Computed values

* Mo2Si [I4/mmm]: DFT-PBEsol mean density of states in a window of roughly ±0.2 eV centred on E_F 0.606 states/eV per atom, mean Fermi speed 4.293 10⁵ m/s, direction-averaged ω_p 4.993 eV, bare in-plane plasma frequency ω_p,ab 5.008 eV, c-axis Drude plasma frequency 4.963 eV, direction-averaged resistivity scaling figure of merit (ρ_0λ) 10.29 10⁻¹⁶ Ω m²
* orthorhombic Co2MnY2 [Immm, no. 71]: HISS (remark: doubtful: it relaxed to a cell whose proportions differ from the given one's by over 8%) mean density of states in a window of roughly ±0.2 eV centred on E_F 0.473 states/eV per atom, spin polarization around the Fermi energy -1.90 %, max. atomic spin moment m_s 4.396 Bohr magnetons
* orthorhombic Ba2SiS4 [Ama2, no. 40]: DFT-r2SCAN average volume per atom 29 A^3/atom
* tetragonal AuRhNb [I4mm, no. 107]: DFT-PBEsol (remark: without LO-TO splitting) highest-frequency Γ mode without LO–TO splitting 204 cm^-1
* tetragonal ordered PdIn0.5Al0.5 [P4/mmm, no. 123]: DFT-PBEsol elastic stiffness c13 125.3 GPa, elastic stiffness c33 188.3 GPa, elastic stiffness c44 60.29 GPa, Poisson's ratio (Voigt–Reuss–Hill average) 0.360, longitudinal wave speed c_L in a polycrystal 4.712 km/s, transverse acoustic velocity v_T in polycrystalline form 2.206 km/s
* cubic ZnCaNa2F6 [Fm-3m, no. 225]: DFT-PBEsol heat of formation -2.8 eV per atom
* Y2CuGa3 [Cm]: DFT-r2SCAN (remark: doubtful) heat of formation -0.7 eV per atom
* rhombohedral Au2PdLa [R3m, no. 160]: DFT-PBEsol average volume per atom 21 A^3/atom
* GaAl2As3 [I-4m2], -2% uniaxial strain along [001]: PBEsol+SOC calculated direct gap E_g,dir 1.067 eV
* monoclinic SnZnAg2S3Se [Cm, no. 8]: r2SCAN0 average volume per atom 24 A^3/atom
* tetragonal Mo6NbTi [P4/mmm, no. 123]: PET-OMat-S (machine-learned potential) average volume per atom 16 A^3/atom
* trigonal SnAl2Mn3 [P-3m1, no. 164]: DFT-r2SCAN heat of formation -0.1 eV per atom
* stannite SnHgCu2Se4: DFT-PBEsol heat of formation -0.3 eV per atom
* monoclinic ordered K0.5Rb0.5TlO [Cm, no. 8], biaxial ε_∥ = -0.8%, (010) plane: r2SCAN+D3(BJ) lowest optical phonon frequency at Γ (imaginary shown as negative) 53.32 cm^-1, orientationally averaged electronic relative permittivity ε_r,∞ 4.642, mean long-wavelength refractive index 2.155
* tetragonal TaNa2RbSe4 [I-42m, no. 121], under 2 GPa: DFT-r2SCAN lattice parameter along the a axis 7.419 Å, c-axis lattice parameter 8.489 Å, theoretical density 4.465 g/cc, mean NN distance 2.638 Å, shortest Na–X distance (X in the first shell) 2.813 Å, distance from Na to its farthest first-shell neighbor 2.813 Å
* K7TaO6 [R3]: OFR2 average volume per atom 18 A^3/atom